Simulation summary

| compound | space group | system | expt. | functional | remark | electronic dielectric constant |
|---|---|---|---|---|---|---|
| gamma-copper monobromide | F-43m | geometry optimized with r2SCAN | electronic permittivity 4.4 (optical dielectric constant) | DFT-PBEsol | on the structure from r²SCAN | 6.81 |